DFT (PBEsol) gives Pd2AsTe(1 0 0) [#14] (slab thickness = 8.1 Å) a γ_surf of 0.4 J m-2.

PET-OMat-S (machine-learned potential) predicts that Ag4Al3 [#12] has a formation enthalpy of -0.1 eV per atom.

GW (G0W0@r2SCAN) gives GaAl2B2N5 [#44] a computed direct band gap of 4.144 eV.

hybrid DFT (HSE06) predicts that CsHIF7(0 1 0) [#2] (slab thickness = 15.5 Å) has an E_vac − E_VBM of 9.1 eV.